Formula & Symmetry & System & Method & Remark & Result \\
\hline
YNiC2 & Amm2 & (010) surface, 4.5 Å film & r2SCAN & - & specific surface energy 2.2 J m-2 \\
CdGeBrCl5 & - & sheet & SevenNet-0 (machine-learned potential) & doubtful: the cell and its end members may not have kept one structure & enthalpy of mixing from the two-dimensional end members CdGeBr₆ and CdGeCl₆ of the same structure type 2.287 meV/atom \\
GeSiO4 & C2221 & (110) surface, 14.9 Å film & PBE0@PBE & - & EA 3.0 eV \\
ordered Sc₀.₅Al₀.₅N & P4/mmm & - & PW91 & - & E_mix (ref. ScN and AlN, both Fm-3m) 180.0 meV/atom \\
S2 Se2 Ta1 W1 & P3m1 & phosphorus incorporated on the sulfur sublattice (next to 3 Ta), 25% P doping & PBE+D3(BJ) & - & N(E) within ~0.4 eV of E_F 0.361 states/eV per atom \\
bcc In & - & - & r2SCAN & - & N(E) within ~0.2 eV of E_F 0.440 states/eV per atom; Fermi velocity averaged over the Fermi surface 15.87 10⁵ m/s \\
L10 CuNi & P4/mmm & - & WC & doubtful & N(E) within ~0.4 eV of E_F 1.179 states/eV per atom; direction-averaged Drude plasma frequency 5.648 eV; unscreened plasma energy in the basal plane 5.902 eV; bare c-axis plasma frequency ω_p,c 5.103 eV; orientationally averaged ρλ figure of merit 6.766 10⁻¹⁶ Ω m²; basal-plane ρλ 5.997 10⁻¹⁶ Ω m² \\
Br1 P1 V1 & P6₃mc & sheet, 1L & PBE+D3(BJ) & - & cleaving energy 0.7 J m-2 \\
LiPd2Sn & Fm-3m & Au substituting for Li, 1 in 8 & PBEsol & - & N(E) within ~0.4 eV of E_F 0.409 states/eV per atom \\
ordered Sn₀.₂₅Si₀.₂₅Ge₀.₅ & P-4m2 & - & GFN1-xTB (tight binding) & - & volume per atom 25 Å³ per atom \\
C2 Cd1 O6 Zn1 & R-3 & - & PBE & - & volume per atom 11 Å³ per atom \\
Bi1 Li1 Mg1 & F-43m & - & PBE+D3(BJ) & doubtful: it includes the strain energy of another functional's geometry & formation energy -0.3 eV atom⁻¹ \\
Hg1 Se1 Sn1 Te1 & Pm & biaxially strained by -1.6% in the (100) plane (tetragonal {100}) & rVV10 & - & lattice parameter a 4.419 Å; unit-cell parameter b 4.261 Å; c 12.33 Å \\
C1 In2 S1(11-20) slab & P3m1 & slab thickness = 5.7 Å & r2SCAN+SOC & doubtful: it includes the strain energy of another functional's geometry & specific surface energy 0.9 J m-2 \\
LiMgPdHg & F-43m & - & PET-OMat-S (machine-learned potential) & - & volume per atom 17 Å³ per atom \\
SnGeSeTe & R3m & (11-20) surface, 4.2 Å film & PBE & - & specific surface energy 0.2 J m-2 \\